First-principles data

TeBr4 in C2/c, neutral Br vacancy (1-fold site), 30-atom cell by r2SCAN+D3(BJ) → net spin moment of the cell 1 μB, largest spin moment on one atom 0.360 μB
intermetallic Nb5IrRh4 (110) in P4/mmm, 6.0-Å-thick slab by HSE06 hybrid DFT → density of states within about 0.2 eV of the Fermi level 0.705 states/eV per atom
manganese rhodium selenide (Mn3Rh2Se8) in C2/m by DFT-LDA (remark: not the ground state) → density of states within about 0.4 eV of the Fermi level 0.589 states/eV per atom, spin polarisation near the Fermi level -21.41 %, largest spin moment on one atom 4.053 μB
intermetallic RuIrCuAl (110) in P4mm, 4.0-Å-thick slab by HSE06 hybrid DFT (remark: doubtful: it includes the strain energy of another functional's geometry) → surface energy 2.16 J/m²